DFT results

1. selenium impurity at the CSL Σ5 (310)[001] symmetric tilt boundary in fcc copper, 0.81 nm² per solute atom: DFT-PBEsol (remark: the same calculation in r2SCAN missed its lab check) E_seg at the most favorable segregation site, relative to a substitutional site in bulk Cu (negative if bound) -0.81 eV
2. gas-phase reaction TaCl5(AsH3) → TaCl5 + AsH3: a collision-limit estimate on r²SCAN-D4//PBE0-D3(BJ) (remark: not checked against measurements; at the collision or kT/h limit) upper-limit estimate of log10(k_∞ / s⁻¹) at T = 200 °C 13.0, upper-limit estimate of log10(k_∞ / s⁻¹) at T = 300 °C 13.1
3. bare molybdenum(110), reaction Mo(MeCp)(CO)2(NO) → Mo(MeCp)(CO)2* + NO* (Mo(MeCp)(CO)2(NO) = dicarbonyl(methylcyclopentadienyl)(nitrosyl)molybdenum), 1.12 nm² surface unit cell: optB88-vdW//r²SCAN+rVV10 (remark: r2SCAN+rVV10 missed its lab check on barriers) transition-state energy relative to the separated reactants -4.36 eV
4. hydroxylated (001) surface of monoclinic ZrO2 with 7.5 bridging OH groups per nm², surface Zr atom (bonded to 6 O, and to Cl of the adsorbate; 1.1 Å below the adsorbate-free surface's top heavy atom) beside the adsorbed product of the step O-H* + HfCl4 → O-HfCl3* + HCl, adsorption density 0.93 nm⁻²: HSE06 ΔSCF on r²SCAN+rVV10 geometries (remark: its lab check passed, but had no case like this; its calibration, in a metal, may not carry over; the product may have lower forms; less sure for a transition metal in a compound) Zr 3d5/2 XPS peak position on a binding-energy scale zeroed at the adsorbate-free surface's vacuum level and calibrated with one measured line 186.62 eV
5. InGaZnO4 (P2/m), As migration by the interstitial mechanism, with its cations ordered, path: the lowest for long-range travel along one line, charge +3: hybrid DFT (HSE06) (remark: not checked against measurements) migration barrier 1.49 eV
6. clean NiSi(010) (Pnma setting, b the shortest axis), surface Ni atom (bonded to 5 Si, and to Cl of the adsorbate; level with the adsorbate-free surface's top heavy atom) beside reacted MoCl5 (split into Cl4Mo (on Ni and Si) and Cl (on Si)), adsorption density 0.89 nm⁻²: r²SCAN ΔSCF on r²SCAN+rVV10 geometries (remark: its lab check passed, but had no case like this; the thin slab distorts; the surface is metastable, as it has a lower form; other products may be lower) Ni 2p3/2 BE shift from the substrate signal -1.22 eV, Ni 2p3/2 initial-state shift vs. the substrate line -0.92 eV, final-state contribution to the Ni 2p3/2 core-level shift relative to the substrate peak -0.30 eV
7. Al3 Pt2 (P-3m1): RPBE (remark: not checked against measurements) total Fermi surface area, summed over both spins 17.5 Å⁻², Fermi velocity averaged over the Fermi surface 10.2 ×10⁵ m/s, DOS at E_F 0.181 states/(eV atom)
8. N dopant at the O site of amorphous In-Ga-O with cation ratio In:Ga = 1:1, O site with d(O–Ga) = 1.83 Å and d(O–In) = 2.09, 2.10 Å in the defect-free cell, ε_F at CBM, μ = ½E(N2) and ½E(O2): HSE06 (relaxed in HSE06) (remark: a learned potential made the glass; not checked against measurements, and a related check on crystals missed; one site in one model; includes a lasting rearrangement of the glass) E_form, charge state +1 6.55 eV
9. methylated a-SiO2 (SiOCH model) with 2.8 Si-CH3 and 1.4 OH per nm², inhibitor layer of dichlorodimethylsilane (bound by SiMe2Cl2 + H* → SiC2H6Cl* + HCl), 1.45 nm² surface unit cell: r²SCAN+rVV10 (remark: this method missed its lab check on layers' densities and losses; another form might fill its gaps; one patch of a glass that a learned potential made; the slab may have a lower form; this layer may not form) θ_sat, until sites run out or further molecules gain over 0.5 eV less than the first 0.7 molecules per nm²
10. an isolated pair of neutral Cs and W atoms, lowest electronic state found, spin-unrestricted: scalar-relativistic Hartree-Fock (remark: unlike r2SCAN's) difference between the numbers of majority- and minority-spin electrons at 1.6 Å 5, difference between the numbers of majority- and minority-spin electrons at 1.8 Å 5
11. atomic N on the Al-terminated θ-CuAl2(001) surface, the most weakly bound atom of an adsorbed layer of 9.6 N atoms/nm² (7 per cell), with the others left on the surface, most stable site: rev-vdW-DF2 (remark: the layer reconstructs the surface, and other reconstructions may be lower; metastable, as a structure with another adatom moved lies lower) lowest of the three N normal-mode frequencies in a rigid host 389 cm^-1, middle of the three vibrational frequencies of N (host atoms fixed) 453 cm^-1, N vib. freq. (fixed host, max. of 3 modes) 626 cm^-1
12. gaseous InOCl, name: chlorooxoindium: ωB97M-V//ωB97X-D3(BJ) change in cation energy upon geometry optimization from the neutral structure -0.22 eV, energy change on structural relaxation of the anion after vertical electron attachment -1.11 eV
13. amorphous In-Zn-O with In:Zn = 2:1, O atom (bonded to 4 In; 2.96 Å from the defect) at an O vacancy holding one H (charge -1; as H on metal; the missing O was bonded to 3 In; nearest metals In at 1.5 Å, In at 2.1 Å, In at 2.4 Å, Zn at 2.4 Å and In at 3.6 Å): DFT (r2SCAN) (remark: not checked against measurements; a learned potential made the glass; it may ionize in a larger cell; metals trap two of the electrons, and in HSE06 such forms are almost never as stable as charge +1; includes a lasting rearrangement of the glass; without the cell's charged background, about 0.2 eV higher per unit of positive charge; with the core hole its sign may differ) initial-state O 1s core-level binding energy shift relative to the O average in the defect-free film 0.77 eV, ΔE_B(O 1s, initial state) with respect to the same site in the defect-free cell 0.08 eV
14. t-phase Hf0.5Zr0.5O2 (P42/nmc) with 6.25% Gd (cation-site basis) and 1.56% compensating O vacancies (O-site basis), ε_xx = ε_yy = 0% referred to the polar phase's (111) plane, this phase's own lowest-energy orientation, one SQS realization, Hf15Zr15Gd2O63: DFT-PBEsol (remark: the same calculation in r2SCAN+rVV10 missed its lab check; the tetragonal cell is distorted, and is tetragonal only on average) ΔE relative to the polar Pca2_1 film 15.2 meV per formula unit
15. gas-phase dissociation nBuNH2 → NH2CH2CH2 + C2H5, parent molecule: butylamine: CCSD(T)//ωB97X-D3(BJ) (remark: not checked against measurements) bond cleavage energy at 0 K 3.74 eV
16. gas-phase dissociative ionization e⁻ + Ni(CO)3(SMe2) → Ni(CO)3⁺ + Me2S + 2 e⁻: B2GP-PLYP-D3(BJ)//ωB97X-D3(BJ) (remark: not checked against measurements; the double hybrid and the other functionals disagree) 0 K thermochemical threshold energy 10.89 eV
17. Ti(HN(CH3)2)(NH) adsorbed on TiN(100) terminated by both N and Ti atoms: rev-vdW-DF2 Bader net charge Q_ads 0.21 e, ΔWF on adsorption, 1.07 nm² per adsorbate -0.75 eV, ω_max of the adsorbate (harmonic) 3442 cm^-1
18. anatase polymorph of TiO2 doped substitutionally with 2 In (for Ti) and interstitially with 2 H per 8 formula units, energetically preferred among sampled configurations, mechanically free, P1 structure: DFT-PBEsol (remark: not checked against measurements) wavenumber of the lowest-lying optic mode at the Brillouin-zone centre (26-atom cell, no LO–TO splitting) 60 cm^-1, highest optic-mode wavenumber at the Brillouin-zone centre (cell of 26 atoms, LO–TO splitting omitted) 2706 cm^-1
19. Cu2O(100) with a bridging OH density of 5.6 nm⁻², as a model of the native oxide on Cu, reaction O-H* + Ru(C6H6)(chd) → O-Ru(C6H6)(chd·H)* (Ru(C6H6)(chd) = (benzene)(1,3-cyclohexadiene)ruthenium), 1.43 nm² surface unit cell: r²SCAN+rVV10 (remark: not checked against measurements) ΔE_rxn (separated reactants → adsorbed products) -0.42 eV
20. Si (Fd-3m) with Ga on 1.85% of the Si sites (9.2×10²⁰ cm⁻³), periodic array of neutral dopants, at the undoped r2SCAN lattice: DFT (r2SCAN) (remark: the same calculation in HSE06 missed its lab check) spin-orbit correction to the optical mass of the rigid-band host at equal hole concentration 1 %
21. gaseous RuI: r²SCAN-D4//PBE0-D3(BJ) (remark: spin-orbit coupling is treated only roughly) E_BS(M_S = 1/2) − E(S = 3/2) 60.8 kJ/mol
22. amorphous Si46N32C26H28 (SiCN:H, [H] = 21 at.%), reaction Si-C + HF → Si-F + H-C of one molecule with one Si-C bond, a single 1.91 Å bond, picked for its low product energy, between the attacked Si (bound to 2 N, 2 C) and the leaving C (bound to 1 H, 3 Si, angles to the bond 84°, 114°, 122°): transition-state theory on r²SCAN+rVV10 (remark: not checked against measurements; the glass is a bond-switching model; this glass's gap and easiest reactions may be those of defects; may be several orders of magnitude too high; no tunnelling or back reaction) decadic logarithm of the rate coefficient in s⁻¹ for a molecule in the site neighbouring the bond at 25 °C -8.5, log10 per-bond rate (s⁻¹, equilibrated with 1 bar of gas, 25 °C) -8.5
23. magnesium-doped Hf0.5Zr0.5O2 in the polar Pca2_1 phase, Mg on 3.12% of cation sites with compensating V_O on 1.56% of O sites, (111) thin film, in-plane biaxial strain -2%, one Zr16Hf15MgO63 quasirandom supercell, homogeneous ferroelectric switching with the path passing through the tetragonal polymorph: DFT-PBEsol (remark: the same calculation in r2SCAN+rVV10 missed its lab check; the tetragonal structure is distorted; real films switch at far lower fields) forward intrinsic coercive field (maximum-slope estimate from the switching path) 11.9 MV/cm, backward intrinsic coercive field (maximum-slope estimate from the switching path) 8.3 MV/cm
24. formation of WHI(CO)5 from W(CO)5 and HI by gas-phase oxidative addition: collision theory for hard spheres 5 Å across (remark: not checked against measurements; no saddle was found, and the real rate may be far lower; may be far slower at low pressure) upper limit to log₁₀ k at 100 °C (high-pressure limit, k in cm³ molecule⁻¹ s⁻¹) -9.6, upper limit to log₁₀ k at 200 °C (high-pressure limit, k in cm³ molecule⁻¹ s⁻¹) -9.6, upper limit to log₁₀ k at 300 °C (high-pressure limit, k in cm³ molecule⁻¹ s⁻¹) -9.5, upper limit to log₁₀ k at 400 °C (high-pressure limit, k in cm³ molecule⁻¹ s⁻¹) -9.5